Simulation summary

Compound, Symmetry, Case, Theory, Remark, Result
Ir80B20 as a non-crystalline solid, -, "quenched from the melt, no thermal motion", LDA + Kubo-Greenwood on PBEsol geometries, the same calculation in r2SCAN missed its lab check on glasses; a learned potential made the glass, residual electrical resistivity ρ_res 104 micro-ohm cm
Al1 Pd1, P2_13, "atomic site-swapping disorder, long-range order parameter S = 0.75, with 1 fully ordered and 0 fully disordered, static lattice, directionally averaged", PBEsol + Kubo-Greenwood, not checked against measurements, residual (zero-temperature) resistivity 89.1 micro-ohm cm
Ni1 Si2, Fm-3m, "atomic site-swapping disorder, long-range order parameter S = 0.50, with 1 fully ordered and 0 fully disordered, static lattice, directionally averaged", PBEsol + Kubo-Greenwood, "not checked against measurements; a cell changed shape, which a film might not allow; not fully relaxed", residual (zero-temperature) resistivity 110 micro-ohm cm
N1 Ta2, P-3m1, "randomly distributed Mo_Ta substitutional defects, 18% of Ta sites, equivalent to 12.1 per 100 total lattice sites, no thermal vibrations, isotropic average", LDA + Kubo-Greenwood on PBEsol geometries, "not checked against measurements; a cell changed shape, which a film might not allow", residual (zero-temperature) resistivity 41.8 micro-ohm cm; ρ_res/c (c = defect concentration) 3.4 μΩ cm per % of sites
Co80Si20 as a non-crystalline solid, -, "melt-quenched, begun with parallel moments, atoms at rest, two spin channels in parallel", LDA + Kubo-Greenwood on PBEsol geometries, the same calculation in PBEsol missed its lab check on glasses; spin mixing could raise it; a learned potential made the glass, residual electrical resistivity ρ_res 97.3 micro-ohm cm
Pt1 Si1, Pnma, "random vacancies on the Si sublattice, 6% of Si sites, equivalent to 3.0 per 100 total lattice sites, no thermal vibrations, isotropic average", PBEsol + Kubo-Greenwood, not checked against measurements; the perfect host distorts too; part may come from the host's own distortion, residual (zero-temperature) resistivity 41.5 micro-ohm cm; ρ_res/c (c = defect concentration) 14 μΩ cm per % of sites
C1 W1, P-6m2, "random vacancies on the C sublattice, 6% of C sites, equivalent to 2.9 per 100 total lattice sites, no thermal vibrations, isotropic average", LDA + Kubo-Greenwood on PBEsol geometries, "not checked against measurements; over 15% unsure, as the sampled cells differ; the extrapolation to zero broadening is over 20% unsure", residual (zero-temperature) resistivity 56.9 micro-ohm cm; ρ_res/c (c = defect concentration) 19 μΩ cm per % of sites
Mo5Si3, I4/mcm, "antisite disorder, long-range order parameter 0.76, where 1 is ordered and 0 random, atoms at rest, averaged over directions", r2SCAN + Kubo-Greenwood on PBEsol geometries, not checked against measurements, residual (zero-temperature) resistivity 141 micro-ohm cm
TaC, Fm-3m, "randomly placed Cl atoms on C sites, 5.8 per 100 lattice sites, or 12% of the C sites, atoms at rest, averaged over directions", LDA + Kubo-Greenwood on PBEsol geometries, not checked against measurements, residual (zero-temperature) resistivity 75.6 micro-ohm cm; ρ_res/c (c = defect concentration) 13 μΩ cm per % of sites
Al3 Ru2, I4/mmm, "atomic site-swapping disorder, long-range order parameter S = 0.50, with 1 fully ordered and 0 fully disordered, static lattice, directionally averaged", LDA + Kubo-Greenwood on PBEsol geometries, "not checked against measurements; run without spin, though such a defect may be magnetic; a cell changed shape, which a film might not allow", residual (zero-temperature) resistivity 235 micro-ohm cm
Al5Mo as a non-crystalline solid, -, "quenched from the melt, no thermal motion", LDA + Kubo-Greenwood on PBEsol geometries, the same calculation in r2SCAN missed its lab check on glasses; a learned potential made the glass, residual electrical resistivity ρ_res 207 micro-ohm cm
Rh80B20 as a non-crystalline solid, -, "quenched from the melt, no thermal motion", r2SCAN + Kubo-Greenwood on PBEsol geometries, this method missed its lab check on glasses; a learned potential made the glass, residual electrical resistivity ρ_res 77.4 micro-ohm cm
Si2 Ti1, Fddd, "randomly distributed C_Si substitutional defects, 18% of Si sites, equivalent to 11.9 per 100 total lattice sites, no thermal vibrations, isotropic average", LDA + Kubo-Greenwood on PBEsol geometries, not checked against measurements; the lattice partly rebuilt itself on relaxing, residual (zero-temperature) resistivity 165 micro-ohm cm; ρ_res/c (c = defect concentration) 14 μΩ cm per % of sites
amorphous NiAl, -, "melt-quenched, atoms at rest", PBEsol + Kubo-Greenwood, the same calculation in r2SCAN missed its lab check on glasses; a learned potential made the glass, residual electrical resistivity ρ_res 89.7 micro-ohm cm
Ni1 Si1, Pnma, "C atoms dispersed at random in the lattice interstices, 6.2 defects per 100 lattice sites, starting position selected by DFT screening, no phonons, orientationally averaged", LDA + Kubo-Greenwood on PBEsol geometries, "not checked against measurements; the interstitials may not be on their most stable site; another site could change it twofold or more; a cell changed shape, which a film might not allow; not fully relaxed", residual (zero-temperature) resistivity 140 micro-ohm cm; ρ_res/c (c = defect concentration) 22 μΩ cm per % of sites
Si2 Zr1, Cmcm, "random vacancies on the Si sublattice, 18% of Si sites, equivalent to 11.8 per 100 total lattice sites, no thermal vibrations, isotropic average", LDA + Kubo-Greenwood on PBEsol geometries, not checked against measurements, residual (zero-temperature) resistivity 208 micro-ohm cm; ρ_res/c (c = defect concentration) 18 μΩ cm per % of sites
Ta, Im-3m, "randomly distributed Al_Ta substitutional defects, defect-to-lattice-site ratio 3.0:100, frozen ions, orientationally averaged", PBEsol + Kubo-Greenwood, not checked against measurements, residual (zero-temperature) resistivity 15.8 micro-ohm cm; ρ_res/c (c = defect concentration) 5.3 μΩ cm per % of sites
Cu, Fm-3m, "randomly distributed Cl_Cu substitutional defects, defect-to-lattice-site ratio 2.9:100, frozen ions, orientationally averaged", r2SCAN + Kubo-Greenwood on PBEsol geometries, not checked against measurements, residual (zero-temperature) resistivity 20.6 micro-ohm cm; ρ_res/c (c = defect concentration) 7.1 μΩ cm per % of sites
Al1 Ru1, Pm-3m, "N atoms dispersed at random in the lattice interstices, defect-to-lattice-site ratio 2.8:100, frozen ions, orientationally averaged", PBEsol + Kubo-Greenwood, not checked against measurements, residual (zero-temperature) resistivity 11.2 micro-ohm cm; ρ_res/c (c = defect concentration) 4.0 μΩ cm per % of sites
Al1 Li1, Fd-3m, "randomly distributed Al_Li substitutional defects, 12% of Li sites, equivalent to 6.2 per 100 total lattice sites, no thermal vibrations, isotropic average", r2SCAN + Kubo-Greenwood on PBEsol geometries, "not checked against measurements; over 15% unsure, as the sampled cells differ; a cell changed shape, which a film might not allow", residual (zero-temperature) resistivity 80.9 micro-ohm cm; ρ_res/c (c = defect concentration) 13 μΩ cm per % of sites
Mo, Im-3m, "N atoms dispersed at random in the lattice interstices, defect-to-lattice-site ratio 12.0:100, frozen ions, orientationally averaged", LDA + Kubo-Greenwood on PBEsol geometries, not checked against measurements, residual (zero-temperature) resistivity 58.5 micro-ohm cm; ρ_res/c (c = defect concentration) 4.9 μΩ cm per % of sites
Al6 Re1, Cmcm, "atomic site-swapping disorder, long-range order parameter S = 0.00, with 1 fully ordered and 0 fully disordered, static lattice, directionally averaged", r2SCAN + Kubo-Greenwood on PBEsol geometries, "not checked against measurements; the perfect host distorts too; the lattice partly rebuilt itself on relaxing; a cell changed shape, which a film might not allow; not fully relaxed", residual (zero-temperature) resistivity 150 micro-ohm cm
C1 Ti1, Fm-3m, "randomly distributed Si_Ti substitutional defects, 6% of Ti sites, equivalent to 2.9 per 100 total lattice sites, no thermal vibrations, isotropic average", PBEsol + Kubo-Greenwood, "not checked against measurements; the extrapolation to zero broadening is over 20% unsure; the cells have too few levels near the Fermi level for a sure extrapolation; unreliable and perhaps mostly an artifact, as the method gives even the perfect crystal a sizable resistivity; functionals differ widely on it", residual (zero-temperature) resistivity 18.7 micro-ohm cm; ρ_res/c (c = defect concentration) 6.5 μΩ cm per % of sites
Al1 Cu1, C2/m, "random vacancies on the Cu sublattice, 24% of Cu sites, equivalent to 12.0 per 100 total lattice sites, no thermal vibrations, isotropic average", PBEsol + Kubo-Greenwood, not checked against measurements, residual (zero-temperature) resistivity 24.8 micro-ohm cm; ρ_res/c (c = defect concentration) 2.1 μΩ cm per % of sites
Ca1 Si1, Cmcm, "random vacancies on the Si sublattice, 12% of Si sites, equivalent to 6.2 per 100 total lattice sites, no thermal vibrations, isotropic average", LDA + Kubo-Greenwood on PBEsol geometries, "not checked against measurements; the host has few or slow carriers, so it may be off severalfold", residual (zero-temperature) resistivity 240 micro-ohm cm; ρ_res/c (c = defect concentration) 38 μΩ cm per % of sites
N1 Zr1, Fm-3m, "randomly distributed O_N substitutional defects, 12% of N sites, equivalent to 5.8 per 100 total lattice sites, no thermal vibrations, isotropic average", LDA + Kubo-Greenwood on PBEsol geometries, not checked against measurements, residual (zero-temperature) resistivity 12.6 micro-ohm cm; ρ_res/c (c = defect concentration) 2.2 μΩ cm per % of sites
Si1 V3, Pm-3n, "random distribution of Si on the V sublattice, 8% of V sites, equivalent to 6.2 per 100 total lattice sites, no thermal vibrations, isotropic average", r2SCAN + Kubo-Greenwood on PBEsol geometries, not checked against measurements, residual (zero-temperature) resistivity 124 micro-ohm cm; ρ_res/c (c = defect concentration) 20 μΩ cm per % of sites
TaSi2, P6222, "randomly placed Si atoms on Ta sites, 3.2 per 100 lattice sites, or 10% of the Ta sites, atoms at rest, averaged over directions", r2SCAN + Kubo-Greenwood on PBEsol geometries, not checked against measurements; many defects may have changed form on relaxing, residual (zero-temperature) resistivity 153 micro-ohm cm; ρ_res/c (c = defect concentration) 48 μΩ cm per % of sites
Mo1 Si2, I4/mmm, "randomly distributed Si_Mo substitutional defects, 17% of Mo sites, equivalent to 5.8 per 100 total lattice sites, no thermal vibrations, isotropic average", PBEsol + Kubo-Greenwood, "not checked against measurements; the true value may be far higher, owing to localization; the host has few or slow carriers, so it may be off severalfold", residual (zero-temperature) resistivity 320 micro-ohm cm; ρ_res/c (c = defect concentration) 55 μΩ cm per % of sites
Al1 Ti3, P6_3/mmc, "atomic site-swapping disorder, long-range order parameter S = 0.75, with 1 fully ordered and 0 fully disordered, static lattice, directionally averaged", PBEsol + Kubo-Greenwood, "not checked against measurements; unreliable and perhaps mostly an artifact, as the method gives even the perfect crystal a sizable resistivity; the host has few or slow carriers, so it may be off severalfold", residual (zero-temperature) resistivity 187 micro-ohm cm
N1 Ti1, Fm-3m, "randomly distributed C_N substitutional defects, 6% of N sites, equivalent to 2.9 per 100 total lattice sites, no thermal vibrations, isotropic average", LDA + Kubo-Greenwood on PBEsol geometries, not checked against measurements; the extrapolation to zero broadening is over 20% unsure, residual (zero-temperature) resistivity 2.4 micro-ohm cm; ρ_res/c (c = defect concentration) 0.83 μΩ cm per % of sites
Si3 W5, I4/mcm, "random vacancies on the Si sublattice, 17% of Si sites, equivalent to 6.2 per 100 total lattice sites, no thermal vibrations, isotropic average", PBEsol + Kubo-Greenwood, "not checked against measurements; spin-orbit coupling, which is left out, would probably raise it", residual (zero-temperature) resistivity 100 micro-ohm cm; ρ_res/c (c = defect concentration) 16 μΩ cm per % of sites